formula; functional; work of separation [J m⁻²]; shortest interatomic distance across the interface [Å]; interfacial dipole [eV]
cubic ZnS (100)/rosiaite-type PbSb2O6 (10-12) junction; r2SCAN+rVV10; 1.36; 1.91; -0.32